Simulation summary

monoclinic CdHgBr3 in No. 12; r2SCAN+rVV10; convex hull distance ΔE_hull: 30 meV atom⁻¹; atomisation energy per atom: 2.10 eV/atom; mass per unit volume: 6.29 g/cc; formation energy with SOC: -0.788 eV/atom
tetragonal Sn4Cu3RhSr2 in No. 115; r²SCAN; Fermi-level density of states: 0.45 per eV per atom
Ni(UO2)2(AsO4)2·12H2O in P-1; r2SCAN+U+rVV10 shifted to the HSE06 gap; direct absorption edge (α = 1 μm⁻¹): 5.14 eV; calculated onset–gap separation (E_onset − E_gap): 0.92 eV; direct absorption edge (α = 10 μm⁻¹): 5.67 eV; direct contribution to the absorption coefficient at 589 nm: 0.00 per μm; ideal solar cell efficiency for a 0.5 μm thick absorber with direct absorption only: 0.0 %
monoclinic In2Pt5Pd5 in No. 12; r²SCAN; plasma frequency: 4.38 eV; Fermi-surface rms average of vF: 3.62 ×10⁵ m/s; λ × ρ0: 10.6 ×10⁻¹⁶ Ω m²; ħω_p,min: 3.72 eV; largest principal value of ωp: 4.84 eV; ρ × λ (best axis): 8.46 ×10⁻¹⁶ Ω m²
Sr2GaSbTe5 in Cmc21; r2SCAN+rVV10; minimum gallium–tellurium bond distance d_min: 2.59 Å; minimum antimony–tellurium bond distance d_min: 2.89 Å; minimum strontium–tellurium bond distance d_min: 3.33 Å
trigonal Zn4Ag3Sc2 in No. 164; r²SCAN; 3d orbital population per Sc atom (occupied states): 2.3; mean energy of the filled scandium 3d states measured from the Fermi level: -1.74 eV; 4d orbital population per Ag atom (occupied states): 9.8; mean energy of the filled silver 4d states measured from the Fermi level: -5.13 eV; 3d orbital population per Zn atom (occupied states): 10; mean energy of the filled zinc 3d states measured from the Fermi level: -7.54 eV
Cs3NaNp2O9 in P-3m1; r2SCAN shifted to the HSE06 gap + SOC; index of refraction at 589 nm for light polarized perpendicular to the c-axis: 2.19; index of refraction along c at a wavelength of 589 nm: 2.20
half-Heusler PbAuEr; HSE06 (remark: 4f levels left out); calculated bandgap: 0.0 eV
trigonal AlZnAg in No. 156; r²SCAN; bandwidth of hyperbolic dispersion: 0.00 eV; average interband contribution to Im(ε) in the 800–2500 nm range: 61
orthorhombic Ba2GeO4 in No. 62; r²SCAN; 44 component of the elastic stiffness tensor in Voigt notation: 36.0 GPa; 55 component of the elastic stiffness tensor in Voigt notation: 34.1 GPa; 66 component of the elastic stiffness tensor in Voigt notation: 25.9 GPa
tetragonal ZnZrHf4 in No. 123; r²SCAN; unscreened Drude plasma energy: 4.06 eV; minimum principal-axis bare plasma energy ħω_p,min: 2.93 eV; lowest plasmon energy: 16.39 eV; negative of the ratio of the real to the imaginary part of the permittivity at 633 nm: 0.03; percentage of solar radiation absorbed by an opaque slab: 41 %; VLT (10 nm film): 25 %
monoclinic IrTaSe4 in No. 8; r2SCAN+rVV10; Ta-site Vzz: -20.3 ×10²¹ V/m²; tantalum electric field gradient (EFG) asymmetry parameter: 0.26; absolute value of eQV_zz/h at the tantalum nucleus: 1553 MHz; highest zero-field quadrupole resonance frequency of the Ta nuclei: 330 MHz